DFT results

r2SCAN with HSE06 band edges run on WGe2 on diamond(001) (remark: this method failed its lab check) finished: electron barrier = 4.15 eV, hole barrier = 1.14 eV
r2SCAN with HSE06 band edges run on Zr2Si contact on F-terminated diamond(001) (remark: this method failed its lab check) finished: electron barrier = 0.45 eV, hole barrier = 4.85 eV
r2SCAN+rVV10 with HSE06 band edges run on Fd-3m LiGa(111) on Cm AlGa3N4(010) [wurtzite (11-20)] (remark: this method failed a lab check: a barrier's change between two metals on one substrate) finished: electron barrier = 1.82 eV, hole barrier = 1.91 eV
r2SCAN with HSE06 band edges run on ZrN contact on GaAs(110) (remark: this method failed a lab check: a barrier's change between two contacts on one III–V crystal; this method failed a lab check: a barrier's change between two nitrides or other such compounds on Si or Ge) finished: electron barrier = 0.67 eV, hole barrier = 0.56 eV; vs experiment: ZrN on GaAs: Schottky barrier for electrons = 0.92 eV (n-type, after 900 C 10 s anneal, I-V)